Simulation summary

When an O atom (neighbours Zn at 1.98 Å (which has 4 O), Zn at 2.02 Å (5 O), Ga at 2.03 Å (5 O), In at 2.07 Å (4 O)) in a-InGaZnO (In:Ga:Zn = 1:3:2) (defect-free, quenched sample 7, 1 eV broadening, energy scale calibrated to ZnO's measured peak) is calculated with r2SCAN with half a core hole (remark: such values missed their lab check; a learned potential made the glass), the onset of the O K-edge absorption (where the cross-section reaches 0.25 Mb) is 531.98 eV, the centroid of the O K-edge absorption (over 528 to 548 eV) is 539.17 eV, the peak energy of the O K-edge absorption (1st of 3 peaks) is 535.0 eV, the peak energy of the O K-edge absorption (2nd of 3 peaks) is 539.7 eV and the peak energy of the O K-edge absorption (3rd of 3 peaks) is 543.5 eV.

We ran RPBE//rev-vdW-DF2 on dissociation of adsorbed cyclo[CH(CH$_{2}$CH$_{3}$)CH$_{2}$CH$_{2}$CH$_{2}$CH$_{2}$] into cyclo[C(CH$_{2}$CH$_{3}$)CH$_{2}$CH$_{2}$CH$_{2}$CH$_{2}$]* and H* on Rh(100) and found that its energy of the transition state relative to the gas-phase reactant is 1.49 eV.

We ran r2SCAN+rVV10 on rescaled rev-vdW-DF2 geometries on a single Rh_Si defect 0.4 Å beneath the Si-terminated TaSi$_{2}$(10-12) surface (remark: the same calculation in rev-vdW-DF2 missed its lab check on pure metals) and found that its substitution energy (Rh taken from solid Rh, Si returned to solid Si) is 0.77 eV and its segregation energy (from the like site 4.2 Å deep, negative if this site is favored) is -0.50 eV.

When the band of the rock of CH3 bonded to C (mixed with the twist of CH2 bonded to C and Si; one mode per cell) at the reacting site after the step N-H* + Si(nPr)(OMe)3 → N-Si(nPr)(OMe)2* + MeOH on β-Si3N4(0001) with 6.0 NH2 and 6.0 NH per nm² (1.5 nm² cell) is calculated with rev-vdW-DF2 (remark: not checked against measurements; the product may have lower forms), the infrared intensity (per cell, field normal to the surface) is 13 km/mol.

When CH$_{3}$OH(a) → CH$_{2}$OH(a) + H(a) on Ru(0001) precovered with 2.9 trimethylenemethane/nm² (1.02 nm² cell, tmm: trimethylenemethane) is calculated with harmonic transition-state theory on RPBE//rev-vdW-DF2, the log10 of the forward rate constant in s⁻¹ (200 °C) is -7.9, the log10 of the forward rate constant in s⁻¹ (300 °C) is -4.7, the log10 of the forward rate constant in s⁻¹ (400 °C) is -2.5, the log10 of the backward rate constant in s⁻¹ (300 °C, per site at unit coverages) is 8.9 and the log10 of the reaction probability per collision from the gas (300 °C, if the layer doesn't block it) is -20.3.

When NH$_{4}$⁺-assisted Si–O cleavage by aqueous HF$_{2}$⁻ in the Si(OSiH$_{3}$)$_{3}$-OSiH$_{3}$ model of SiO$_{2}$ (3 further explicit waters, etchant at 1 mol/L, its parts already together, associative path) is calculated with LC-ωPBE-D3(BJ)/SMD//B3LYP-D4 (remark: this method missed its lab check), the Gibbs energy of the reactant complex relative to the separated reactants (25 °C) is 35.1 kJ/mol, the Gibbs energy of the first transition state relative to the separated reactants (Si-F forms, 25 °C) is 58.0 kJ/mol, the Gibbs energy of the intermediate relative to the separated reactants (adduct, 25 °C) is 42.8 kJ/mol, the Gibbs energy of the second transition state relative to the separated reactants (Si-O breaks and 2 H transfers, 25 °C) is 57.3 kJ/mol and the Gibbs energy of the product complex relative to the separated reactants (25 °C) is 26.0 kJ/mol.

When an ordered monolayer of the phosphonic acid C18H39O3P (R-PO(OH)2 → RPO3H* + ½ H2, R = octadecyl) on pristine Nb(110) (3.72 molecules per nm², 2 per cell) is calculated with optB88-vdW on rev-vdW-DF2 geometries (remark: not checked against measurements; noisy by about 0.05 eV), the work function of the uncoated surface is 4.71 eV.

We ran LDA + Landauer transport on Mn substituting for Al at the Σ11 (113)[1-10] symmetric tilt grain boundary in L12 Al3Sc (1.81 solute atoms per nm²) (remark: the same calculation in r2SCAN missed its lab check on pure metals' clean boundaries; the functionals differ widely on the added resistance; what a magnetic solute adds depends strongly on the functional; may not be converged) and found that its specific resistance of one spin channel alone (spin up) is 3.63 fΩ m² and its specific resistance of one spin channel alone (spin down) is 3.57 fΩ m².

When a single Zn atom adsorbed on monolayer WSe$_{2}$ is calculated with transition-state theory on PBEsol with r2SCAN+rVV10's prefactor (remark: the same calculation in r2SCAN+rVV10 missed its lab check on barriers; only a scale, as the barrier is under 3 kT), the rate per path of hopping in the easiest direction (25 °C) is 1.3e+11 s⁻¹, the rate per path of hopping in the easiest direction (100 °C) is 1.7e+11 s⁻¹, the rate per path of hopping in the easiest direction (250 °C) is 2.5e+11 s⁻¹ and the rate per path of hopping in the easiest direction (400 °C) is 3e+11 s⁻¹.

When a native oxygen interstitial in orthorhombic hafnia in Pca2$_{1}$, no. 29 (net spin 0 μB at charge +2 and 1 μB at charge +1, in a metastable form at charge +1) is calculated with HSE06 (remark: a lower electronic state was found; one charge is never the lowest (negative U); such values missed their lab check), the relaxation energy (charge +2, from the geometry of charge +1) is 2.38 eV, the Huang Rhys factor (charge +2, from the geometry of charge +1) is 38, the effective phonon energy (charge +2, along the +2/+1 configuration coordinate) is 61 meV, the relaxation energy (charge +1, from the geometry of charge +2) is 3.46 eV, the Huang Rhys factor (charge +1, from the geometry of charge +2) is 98 and the effective phonon energy (charge +1, along the +2/+1 configuration coordinate) is 34 meV.

We ran PBEsol on HSE06 geometries on gallium-site cadmium complexed with gallium-site cadmium in wurtzite gallium(III) nitride (charge -1, spin 1/2, about Cs symmetry, nucleus: Ga with 4 N at 1.92 to 1.96 Å, 5.04 Å from the atom with the most spin, mean of 2 alike) (remark: the isotropic part lacks core polarization) and found that its isotropic ⁶⁹Ga hyperfine coupling a is -10.8 MHz and its axial ⁶⁹Ga hyperfine coupling b (A∥ = a + 2b) is 1.17 MHz.

When the reaction 1/2 S2(g) → S(surface) on S/Si(100), coverage 0.8 S nm⁻², adsorbed on the clean p(2×2) buckled-dimer reconstruction (1.18 nm² cell) is calculated with r2SCAN+rVV10 (remark: this method missed its lab check on metals), the mean reaction energy (from zero up to this coverage) is -2.55 eV.

When an unsupported 6-cation-layer HfO$_{2}$ (-111) slab cleaved from the monoclinic P21/c phase (bare, doped with 1 Ce for Hf per 44 Å² cell, dopants in the middle layers) is calculated with r2SCAN+rVV10 (remark: not checked against measurements), the mean change on doping in the bond vectors of cation layer 1 (counted from the surface, mean of both faces) is 0.01 Å, the mean change on doping in the bond vectors of cation layer 2 (counted from the surface, mean of both faces) is 0.02 Å and the mean change on doping in the bond vectors of cation layer 3 (counted from the surface, mean of both faces) is 0.07 Å.

When the etch step *OH + *OH → *O + H2O(g) (H2O forming from OH and a neighbouring OH; once the site has reacted with 2 HCl) on pristine TiO$_{2}$-terminated (001) facet of SrTiO$_{3}$ in its tetragonal phase (1.21 nm² cell) is calculated with HSE06-D3(BJ)//r2SCAN+rVV10 (remark: not checked against measurements; a better way to the gas may need less), the desorption energy of the gaseous product is 1.22 eV.

We ran LAK on r2SCAN geometries on an O atom (bonded to 1 In and 2 Ga; 2.72 Å from the defect) at an O vacancy with one H 2.3 Å away (charge -1; as H on metal; the missing O was bonded to 1 In and 3 Ga; the metals nearest to the vacant site are Ga at 1.6 Å, Ga at 1.7 Å, Ga at 2.3 Å, In at 2.7 Å and Ga at 3.3 Å) in amorphous In-Ga oxide (In:Ga = 1:2) (remark: such values missed their lab check; a learned potential made the glass; metals trap two of the electrons, and in HSE06 such forms are almost never as stable as charge +1; the sign means little, as η is near 1) and found that its quadrupole coupling C_Q of ¹⁷O is -4.01 MHz.

When the band of the bend of OH bonded to Ga and Si (one mode per cell) at the reacting site after the step O-SiMe3* + GaMe3 → O-GaMe2* + SiMe4 (earlier: SiMe3(NMe2) binds at O-H and loses NMe2 as HNMe2) on hydroxylated (101) face of α-cristobalite SiO$_{2}$ with 4.9 OH nm⁻² present as single silanols (1.6 nm² cell) is calculated with PBEsol (remark: not checked against measurements; the product may have lower forms; rough, from few k-points), the infrared intensity (per cell, summed over both in-plane directions) is 79 km/mol.

When self-trapped holes (a peroxide at charge +2) in amorphous Ga-Zn oxide (Ga:Zn = 1:2) (mean over sites at the top of the valence band, Fermi level at the conduction band minimum, against the perfect film) is calculated with HISS (remark: a learned potential made the glass; not checked against measurements, and a related check on crystals missed), the formation energy (charge +2) is 5.16 eV.

We ran HSE06 on fluorine in an interstitial position in monoclinic BiSbTe$_{3}$ in P2/m, no. 10 (an ordered alloy, with the pure elements as reservoirs) (remark: an unsure finite-size correction; a lower state may be missing; not checked against measurements) and found that its formation energy with Fermi level in mid gap is -2.03 eV, its most stable charge with Fermi level in mid gap is -1 e, its formation energy with Fermi level at valence band top (charge +1) is -1.95 eV and its formation energy with Fermi level at valence band top (charge -1) is -1.71 eV.

We ran DD-PBE0 + transition-state theory with r2SCAN prefactors on an interstitial H$_{2}$ molecule in a-InZnO with In:Zn = 1:3 (mean over sites beside voids) (remark: a learned potential made the glass; not checked against measurements) and found that its log10 of the lowest-barrier hop's rate per second (charge 0, H2 moves to another place, at 100 °C) is 0.5.

When AlH$_{2}$Cl* dissociation to AlHCl* + H* on the (110) face of Al-terminated D0₂₃ (ZrAl3-type) ZrAl$_{3}$ is calculated with r2SCAN+rVV10//rev-vdW-DF2 (remark: this method puts whole depositions too far uphill), the reaction energy (each species adsorbed separately) is 0.23 eV.

We ran r2SCAN on P-4m2 Si$_{3}$Ge with 3.8×10²⁰ Pb atoms/cm³ occupying 1.04% of the Si positions (ordered alloy, periodic array of neutral dopants, site beside 2 Si and 2 Ge, at the undoped r2SCAN lattice, site symmetry mm2, no spin-orbit coupling) (remark: not checked against measurements; another form is close in energy, and other methods may prefer it) and found that its band velocity relative to the undoped band's (corrected for the array's band folding, conduction band, at the level that one electron per dopant would reach) is 0.99, its spectral weight kept by the unfolded band (conduction band, at the level that one electron per dopant would reach) is 98 %, its share of the band on Pb (conduction band, at the level that one electron per dopant would reach) is 0.7 % and its share of the band on the replaced atom before doping (conduction band, at the level that one electron per dopant would reach) is 0.7 %.

When HCl adsorbed on Si-terminated IrSi(011) (axes b < a < c) precovered with 12.7 F per nm² (1.57 nm² cell) is calculated with rev-vdW-DF2 (remark: this method missed its lab check on clean surfaces; the surface itself rearranges; the layer rearranges into a lower form than its reference; the layer has a lower arrangement that the search missed; the search may have missed a lower arrangement of the layer; may include a further rebuilding of the surface; the layer is metastable), the adsorption energy (negative if bound) is -0.14 eV and the change in adsorption energy from the clean surface (positive if weaker) is 0.20 eV.

We ran HSE06 on a Ga vacancy near the interface of an Al$_{2}$SiO$_{5}$ layer on a GaN(0001) substrate (0.8 Å into the GaN from interface 1, the Ga face, (0001), of GaN against Al2SiO5, at a site bonded to 3 N + 1 O) (remark: one site in one model; shallow levels aren't counted; the defect moves or rebonds away from this site; includes a wider rearrangement of the stack) and found that its stable charge with the Fermi level at the VBM of GaN is 4 e and its stable charge with the Fermi level at the CBM of GaN is -3 e.

We ran r2SCAN+rVV10 on the etch step (*F)(*O)2(*OH)GaF2 → the surface without it + GaF3(g) (GaF3 leaving; once the site has reacted with 3 HF) on bare β-Ga2O3(010) (1.37 nm² cell) (remark: it's only for a move to another site; the saddle may be that of another motion; the surface is metastable, as it has a lower form) and found that its change in the cell's outward dipole (at the transition state, from the surface before the step) is 0.26 e Å.

We ran rev-vdW-DF2 on the reaction Mo(N(CH3)2)4* → Mo(CH3NCH2)(N(CH3)2)3* + H* on Si-terminated tetragonal MoSi2(112) precovered with 4.8 CH3 per nm² (1.65 nm² cell) (remark: this method missed its lab check on clean surfaces' barriers; the barrier may be too high, as the path starts above the reactants' lowest state; the clean surface was searched harder than the layer; it binds differently on the clean surface) and found that its energy of the transition state less that on the clean surface, both relative to the gas is 3.16 eV.

When a C atom (bonded to H, 2 C and Mg; C-C 1.40 to 1.43 Å, C-Mg 2.42 Å) of intact adsorbed MgCp2 on amorphous Al$_{2}$O$_{3}$ surface with F at an areal density of 7.2 atoms/nm² (coverage 0.90 per nm²) is calculated with HSE06 ΔSCF on r2SCAN+rVV10 geometries (remark: its lab check passed, but had no case like this; one small patch, and a learned potential made the glass; the surface is metastable, as it has a lower form; partly dissociated, with a bond stretched by over 18%; a bond of the surface opens), the core-level C 1s binding energy (from the vacuum level of the adsorbate-free surface, calibrated to one measured line) is 290.90 eV.

When the reaction Al(EtCp)(CH3)* → Al(CH3)* + (EtCp)* on Al/Ru-terminated RuAl(110) is calculated with optB88-vdW//rev-vdW-DF2 (remark: the same calculation in rev-vdW-DF2 missed its lab check; an adsorbate's ring lies on the surface, and has nearly left its metal), the activation barrier from the adsorbed reactant is 0.07 eV.

When a Sn atom (in C6H18N3Sn; bonded to 3 N, and to 2 N of the surface) of the adsorbed product of the step N-H* + Sn(NMe2)4 → N-Sn(NMe2)3* + HNMe2 on AlN(10-10), with one NH2 on each top Al and one H on each top N (coverage 1.08 per nm²) is calculated with HSE06 ΔSCF on r2SCAN+rVV10 geometries (remark: its lab check passed, but had no case like this; its calibration, in a metal, may not carry over; the product may have lower forms), the core-level Sn 3d5/2 binding energy (from the vacuum level of the adsorbate-free surface, calibrated to one measured line) is 489.87 eV.

We ran DLPNO-CCSD(T)/CBS//B3LYP-D4 plus ωB97M-V/SMD solvation on the splitting of the silicon–hydrogen bond of SiH(SiH$_{3}$)$_{2}$–H (a cluster mimicking silicon) by HF dissolved in water (2 further explicit waters, etchant at 1 mol/L, associative path) (remark: this method missed its lab check; the change with temperature is unreliable) and found that its log10 of the Eyring rate per bond in s⁻¹ (80 °C, 1 mol/L of etchant) is -8.4.

We ran harmonic transition-state theory on r2SCAN+rVV10//rev-vdW-DF2 on the decomposition of chemisorbed or physisorbed CHC(C)NH to surface-bound CHC(C)N and H on Co/Si-terminated CoSi$_{2}$(110) (remark: the same calculation in rev-vdW-DF2 missed its lab check on barriers) and found that its log10 of the forward rate constant in s⁻¹ (200 °C) is 3.9, its log10 of the forward rate constant in s⁻¹ (300 °C) is 5.6, its log10 of the forward rate constant in s⁻¹ (400 °C) is 6.8 and its log10 of the backward rate constant in s⁻¹ (300 °C, per site at unit coverages) is 4.6.

When a Ge vacancy near the interface of GeO2 on Ge(001) (3.5 Å into the Ge from interface 1, at a site bonded to 4 Ge) is calculated with HSE06 (remark: one site in one model; shallow levels aren't counted; a nearby site is lower; a lower state of another sort isn't counted), the stable charge with the Fermi level at the VBM of Ge is -1 e and the stable charge with the Fermi level at the CBM of Ge is -2 e.

When vacancy-mediated migration of silver in orthorhombic rhodium silicide in Pnma, no. 62 (on Si's site, paired with a vacancy of Si, axes b < a < c) is calculated with r2SCAN, the Bader charge of Ag (at the transition state) is -0.13 e, the magnetic moment of Ag (at the transition state) is 0 μB, the relaxation volume (at the transition state) is 5.1 Å³, the shortest Ag-Si distance (at the transition state) is 2.34 Å and the shortest Ag-Rh distance (at the transition state) is 2.54 Å.